1. CaHfGeO5 (space group C2/c), +2% biaxial strain in the (001) plane: GGA-PBEsol (remark: without LO-TO splitting) maximum zone-center phonon frequency (no LO-TO splitting) 839 cm^-1
2. Rb<sub>2</sub>HOCl (space group P2<sub>1</sub>/m): GGA-PBEsol (remark: without LO-TO splitting) maximum zone-center phonon frequency (no LO-TO splitting) 3651 cm^-1
3. RbCs<sub>2</sub>K<sub>2</sub>F<sub>5</sub> (space group C2/m): r²SCAN static dielectric constant ε<sub>0</sub> 7
4. Ca<sub>4</sub>Mg<sub>2</sub>Sb<sub>3</sub>As (space group Cm): WC calculated bandgap energy 0.8 eV
5. WPt (space group Amm2): GGA-PBEsol min. optical phonon freq. at Γ (imag. as negative) 116.1 cm^-1
6. VNiIrPt (space group Pmmm): GGA-PBEsol heat of formation -0.4 eV per atom
7. LuYPd4Al2 (space group P-6m2): GGA-PBEsol (remark: without LO-TO splitting) maximum zone-center phonon frequency (no LO-TO splitting) 296 cm^-1
8. ScTiFe2Re2 (space group Imm2): SOGGA average volume per atom 14 Å^3/atom
9. Ca<sub>2</sub>FeO<sub>3</sub> (space group P-3m1): ωB97X net spin moment 0.7 Bohr magnetons per atom
10. AgNi<sub>2</sub>In (space group P6<sub>3</sub>/mmc): GGA-PBEsol average volume per atom 15 Å^3/atom
11. Br<sub>2</sub>ICl (space group C2/m): r2SCAN+D3(BJ) bulk modulus 11 GPa
12. SrAg<sub>2</sub>SiS<sub>4</sub> (space group I222): PET-MAD-S 1.6+D3(BJ) (machine-learned potential) average volume per atom 21 Å^3/atom
13. CaAg<sub>2</sub>Te<sub>2</sub> (space group P-3m1): r²SCAN calculated bandgap energy 1.5 eV
14. CaLuZn (space group I4mm), keeping the CaLaZn lattice: HSE06 calculated bandgap energy 0.0 eV
15. NaIn<sub>3</sub>P<sub>2</sub>Te<sub>2</sub> (space group P-4m2): GGA-PBEsol min. optical phonon freq. at Γ (imag. as negative) 20.08 cm^-1
16. FePt3B2 (space group Fmm2): HSE06 D(E) averaged from about 0.2 eV below to about 0.2 eV above E<sub>F</sub> 0.298 states/eV per atom, spin polarization P close to the Fermi level -38.27 %, highest spin magnetic moment among all atomic sites 3.408 μ_B